Calculated properties

| Formula | Space group | Functional | Result |
|---|---|---|---|
| PtLaP | P6$_3$/mmc | SevenNet-0 (machine-learned potential) | isotropic shear modulus μ (Hill approximation) 25.62 GPa; E$_{Hill}$ 71.51 GPa; elastic tensor component C$_{11}$ 170.6 GPa; elastic tensor component C$_{12}$ 124.0 GPa; elastic tensor component C$_{13}$ 84.93 GPa; elastic tensor component C$_{33}$ 128.1 GPa |
| ScInRb$_2$S$_4$ | P2/m | MACE-MPA-0 (machine-learned potential) | isotropic shear modulus μ (Hill approximation) 22.65 GPa; E$_{Hill}$ 57.83 GPa; Voigt-Reuss-Hill Poisson ratio ν$_{VRH}$ 0.277; polycrystalline longitudinal elastic wave velocity v$_l$ 4.425 km s⁻¹; polycrystalline transverse sound velocity 2.459 km s⁻¹; Debye temperature from elastic wave velocities 277.2 K |
| PbHgMg$_2$ | Fm$\bar{3}$m | DFT (LDA) | isotropic shear modulus μ (Hill approximation) 16.78 GPa; E$_{Hill}$ 45.61 GPa; elastic tensor component C$_{11}$ 83.29 GPa; elastic tensor component C$_{12}$ 39.20 GPa; elastic tensor component C$_{44}$ 13.97 GPa; Voigt-Reuss-Hill Poisson ratio ν$_{VRH}$ 0.359 |
| Mo3TiV2C6 | P3m1 | PET-OMAD-S (machine-learned potential) | isotropic shear modulus μ (Hill approximation) 144.9 GPa; E$_{Hill}$ 374.6 GPa; elastic tensor component C$_{11}$ 489.7 GPa; elastic tensor component C$_{12}$ 183.2 GPa; elastic tensor component C$_{13}$ 224.5 GPa; elastic tensor component C$_{33}$ 461.4 GPa |
| CuNb | P4/mmm | PET-MAD-S 1.6 (machine-learned potential) | isotropic shear modulus μ (Hill approximation) 50.30 GPa; E$_{Hill}$ 136.5 GPa; Voigt-Reuss-Hill Poisson ratio ν$_{VRH}$ 0.357; polycrystalline longitudinal elastic wave velocity v$_l$ 5.053 km s⁻¹; polycrystalline transverse sound velocity 2.385 km s⁻¹; Debye temperature from elastic wave velocities 326.3 K |
| ordered Cd$_{0.75}$Hg$_{0.25}$Se$_{0.5}$Te$_{0.5}$ | P3m1 | DFT-PBEsol | isotropic shear modulus μ (Hill approximation) 13.93 GPa; E$_{Hill}$ 37.95 GPa; elastic tensor component C$_{11}$ 65.89 GPa; elastic tensor component C$_{12}$ 38.83 GPa; elastic tensor component C$_{13}$ 31.99 GPa; elastic tensor component C$_{33}$ 75.17 GPa |
| MgGePAs | R3m | PET-OMat-S (machine-learned potential) | isotropic shear modulus μ (Hill approximation) 21.35 GPa; E$_{Hill}$ 55.85 GPa; elastic tensor component C$_{11}$ 82.39 GPa; elastic tensor component C$_{12}$ 39.98 GPa; elastic tensor component C$_{13}$ 25.44 GPa; elastic tensor component C$_{33}$ 89.80 GPa |
| In2BiSbTe4 | P2/m | DFT-PBEsol | isotropic shear modulus μ (Hill approximation) 23.77 GPa; E$_{Hill}$ 58.84 GPa; Voigt-Reuss-Hill Poisson ratio ν$_{VRH}$ 0.238; polycrystalline longitudinal elastic wave velocity v$_l$ 3.128 km s⁻¹; polycrystalline transverse sound velocity 1.835 km s⁻¹; Debye temperature from elastic wave velocities 191.8 K |
| MgCdGe$_2$BiAs$_3$ | P1 | PET-OMat-S (machine-learned potential) | isotropic shear modulus μ (Hill approximation) 20.23 GPa; E$_{Hill}$ 52.58 GPa; highest Γ-point phonon frequency of the simulation cell 275.8 cm-1; mixing energy relative to MgCdGe$_2$As$_4$ and MgCdGe$_2$Bi$_4$ in the I$\bar{4}$ structure 16.14 meV/atom; Voigt-Reuss-Hill Poisson ratio ν$_{VRH}$ 0.299; polycrystalline longitudinal elastic wave velocity v$_l$ 3.657 km s⁻¹ |
| SnInTe$_3$ | P$\bar{3}$1m | HSE06+D3(BJ) | isotropic shear modulus μ (Hill approximation) 14.27 GPa; E$_{Hill}$ 37.61 GPa; elastic tensor component C$_{11}$ 78.74 GPa; elastic tensor component C$_{12}$ 29.04 GPa; elastic tensor component C$_{13}$ 17.16 GPa; elastic tensor component C$_{33}$ 43.34 GPa |
| CoRh2Pt | I-4m2 | SevenNet-0 (machine-learned potential) | isotropic shear modulus μ (Hill approximation) 70.37 GPa; E$_{Hill}$ 192.9 GPa; elastic tensor component C$_{11}$ 294.2 GPa; elastic tensor component C$_{12}$ 230.3 GPa; elastic tensor component C$_{13}$ 221.3 GPa; elastic tensor component C$_{33}$ 305.2 GPa |
| GaB$_2$Sb$_3$ | P3m1 | PET-OMAD-S (machine-learned potential) | isotropic shear modulus μ (Hill approximation) 39.41 GPa; E$_{Hill}$ 101.1 GPa; elastic tensor component C$_{11}$ 131.1 GPa; elastic tensor component C$_{12}$ 43.68 GPa; elastic tensor component C$_{13}$ 46.26 GPa; elastic tensor component C$_{33}$ 167.2 GPa |
| NiCu$_2$GeS$_4$ | I$\bar{4}$ | PET-OMat-S (machine-learned potential) | isotropic shear modulus μ (Hill approximation) 25.75 GPa; E$_{Hill}$ 69.42 GPa; elastic tensor component C$_{11}$ 95.15 GPa; elastic tensor component C$_{12}$ 65.59 GPa; elastic tensor component C$_{13}$ 65.88 GPa; elastic tensor component C$_{33}$ 99.82 GPa |
| Sr2AuO2I | R-3m | vdW-DF2 | isotropic shear modulus μ (Hill approximation) 16.61 GPa; E$_{Hill}$ 44.27 GPa; elastic tensor component C$_{11}$ 73.68 GPa; elastic tensor component C$_{12}$ 35.29 GPa; elastic tensor component C$_{13}$ 25.75 GPa |
| NbSc$_2$B$_6$ | P6/mmm | PET-OMAD-S (machine-learned potential) | isotropic shear modulus μ (Hill approximation) 202.4 GPa; E$_{Hill}$ 455.1 GPa; elastic tensor component C$_{11}$ 515.5 GPa; elastic tensor component C$_{12}$ 34.53 GPa; elastic tensor component C$_{13}$ 98.67 GPa; elastic tensor component C$_{33}$ 336.8 GPa |
| ordered Cd$_{0.25}$Hg$_{0.25}$Zn$_{0.5}$Te | I$\bar{4}$ | PET-OMAD-S (machine-learned potential) | isotropic shear modulus μ (Hill approximation) 17.26 GPa; E$_{Hill}$ 45.77 GPa; elastic tensor component C$_{11}$ 58.27 GPa; elastic tensor component C$_{12}$ 37.22 GPa; elastic tensor component C$_{13}$ 36.61 GPa; elastic tensor component C$_{33}$ 56.48 GPa |